Simulation summary

Within DFT (r2SCAN), LaNiAgGe2 in I-4m2 is found to have a stiffness matrix element C11 of 165 GPa, a stiffness matrix element C12 of 61.2 GPa, a stiffness matrix element C13 of 78.9 GPa, a stiffness matrix element C33 of 153 GPa, a stiffness matrix element C44 of 55.6 GPa and a stiffness matrix element C66 of 43.5 GPa.
LaCF in C2/m was studied in DFT (r2SCAN), where its stiffness matrix element C11 equals 124 GPa, its stiffness matrix element C12 equals 58.7 GPa, its stiffness matrix element C13 equals 60.1 GPa, its stiffness matrix element C22 equals 154 GPa, its stiffness matrix element C23 equals 72.0 GPa and its stiffness matrix element C33 equals 158 GPa.
Within DFT (r2SCAN), Mn2Pd4Pt3 in C2/m is found to have a stiffness matrix element C46 of -3.4 GPa.
Within r2SCAN+U, Cr2Si2O7 in C2/m is found to have a stiffness matrix element C46 of 17.6 GPa.
Within DFT (r2SCAN), Ti5Ag in Cmmm is found to have a stiffness matrix element C44 of 61.0 GPa, a stiffness matrix element C55 of 80.0 GPa and a stiffness matrix element C66 of 60.6 GPa.
Y4Bi2TeSe in P2/m was studied in r2SCAN+rVV10, where its stiffness matrix element C11 equals 117 GPa, its stiffness matrix element C12 equals 34.3 GPa, its stiffness matrix element C13 equals 51.0 GPa, its stiffness matrix element C22 equals 116 GPa, its stiffness matrix element C23 equals 49.9 GPa and its stiffness matrix element C33 equals 101 GPa.
Within DFT (r2SCAN), TaNb4Sb4 in I4/m is found to have a stiffness matrix element C11 of 148 GPa, a stiffness matrix element C12 of 102 GPa, a stiffness matrix element C13 of 63.1 GPa, a stiffness matrix element C33 of 169 GPa, a stiffness matrix element C44 of 81.2 GPa and a stiffness matrix element C66 of 73.9 GPa.
Ag2SeO3 in P2_1/c was studied in DFT (r2SCAN), where its stiffness matrix element C46 equals -1.6 GPa.
Within DFT (r2SCAN), BaRhCu in P-6m2 is found to have a stiffness matrix element C11 of 116 GPa, a stiffness matrix element C12 of 67.7 GPa, a stiffness matrix element C13 of 33.4 GPa, a stiffness matrix element C33 of 86.2 GPa and a stiffness matrix element C44 of 19.5 GPa.
Within DFT (r2SCAN), Ca3Sc2Ge3O12 garnet is found to have a stiffness matrix element C11 of 237 GPa, a stiffness matrix element C12 of 77.4 GPa and a stiffness matrix element C44 of 65.3 GPa.
La2Rh5Cu5 in Pmmm was studied in DFT (r2SCAN), where its stiffness matrix element C11 equals 264 GPa, its stiffness matrix element C12 equals 108 GPa, its stiffness matrix element C13 equals 92.0 GPa, its stiffness matrix element C22 equals 234 GPa, its stiffness matrix element C23 equals 117 GPa and its stiffness matrix element C33 equals 229 GPa.
YMg3Ir in P2_1/m was studied in DFT (r2SCAN), where its stiffness matrix element C44 equals 4.2 GPa, its stiffness matrix element C55 equals 9.3 GPa, its stiffness matrix element C66 equals 32.6 GPa, its stiffness matrix element C15 equals 12.1 GPa, its stiffness matrix element C25 equals -2.5 GPa and its stiffness matrix element C35 equals -7.6 GPa.
Within DFT (r2SCAN), BaBiVO5 in P-1 is found to have a stiffness matrix element C11 of 53.7 GPa, a stiffness matrix element C12 of 24.6 GPa, a stiffness matrix element C13 of 20.5 GPa, a stiffness matrix element C22 of 90.3 GPa, a stiffness matrix element C23 of 9.5 GPa and a stiffness matrix element C33 of 64.5 GPa.
millerite (NiS) was studied in DFT (r2SCAN), where its stiffness matrix element C11 equals 179 GPa, its stiffness matrix element C12 equals 22.9 GPa, its stiffness matrix element C13 equals 27.0 GPa, its stiffness matrix element C33 equals 186 GPa, its stiffness matrix element C44 equals 49.1 GPa and its stiffness matrix element C14 equals -8.5 GPa.
V7(PO4)6 in P-1 was studied in r2SCAN+U, where its stiffness matrix element C24 equals 6.7 GPa, its stiffness matrix element C25 equals -3.9 GPa, its stiffness matrix element C26 equals -1.6 GPa, its stiffness matrix element C34 equals 16.1 GPa, its stiffness matrix element C35 equals 3.2 GPa and its stiffness matrix element C36 equals -2.9 GPa.
Within DFT (r2SCAN), La3B2N3 in P2/m is found to have a stiffness matrix element C11 of 150 GPa, a stiffness matrix element C12 of 85.4 GPa, a stiffness matrix element C13 of 45.5 GPa, a stiffness matrix element C22 of 202 GPa, a stiffness matrix element C23 of 57.7 GPa and a stiffness matrix element C33 of 297 GPa.
GdMoO4Cl in C2/m was studied in DFT (r2SCAN), where its stiffness matrix element C46 equals 3.3 GPa.
G-type Ce2Si2O7 was studied in r2SCAN+U, where its stiffness matrix element C46 equals 7.5 GPa.
Ta2VTe6 in C2/m was studied in r2SCAN+rVV10, where its stiffness matrix element C44 equals 30.4 GPa, its stiffness matrix element C55 equals 14.1 GPa, its stiffness matrix element C66 equals 25.4 GPa, its stiffness matrix element C15 equals 6.1 GPa, its stiffness matrix element C25 equals 5.8 GPa and its stiffness matrix element C35 equals 10.1 GPa.
Within DFT (r2SCAN), CoAu2Zn8 in Immm is found to have a stiffness matrix element C44 of 66.9 GPa, a stiffness matrix element C55 of 64.9 GPa and a stiffness matrix element C66 of 11.1 GPa.
Ti2Ni2In in P4_2/mnm was studied in DFT (r2SCAN), where its stiffness matrix element C11 equals 239 GPa, its stiffness matrix element C12 equals 107 GPa, its stiffness matrix element C13 equals 111 GPa, its stiffness matrix element C33 equals 218 GPa, its stiffness matrix element C44 equals 60.3 GPa and its stiffness matrix element C66 equals 77.4 GPa.
Mn5Ge in Cmmm was studied in DFT (r2SCAN), where its stiffness matrix element C11 equals 128 GPa, its stiffness matrix element C12 equals 60.2 GPa, its stiffness matrix element C13 equals 30.1 GPa, its stiffness matrix element C22 equals 98.7 GPa, its stiffness matrix element C23 equals 65.7 GPa and its stiffness matrix element C33 equals 116 GPa.
Within DFT (r2SCAN), Mg3Ag2Ga4 in C2/m is found to have a stiffness matrix element C11 of 94.7 GPa, a stiffness matrix element C12 of 54.7 GPa, a stiffness matrix element C13 of 58.4 GPa, a stiffness matrix element C22 of 121 GPa, a stiffness matrix element C23 of 47.6 GPa and a stiffness matrix element C33 of 80.6 GPa.
TiTa3Mo2 in P4/mmm was studied in DFT (r2SCAN), where its stiffness matrix element C11 equals 342 GPa, its stiffness matrix element C12 equals 123 GPa, its stiffness matrix element C13 equals 145 GPa, its stiffness matrix element C33 equals 284 GPa, its stiffness matrix element C44 equals 49.9 GPa and its stiffness matrix element C66 equals 46.1 GPa.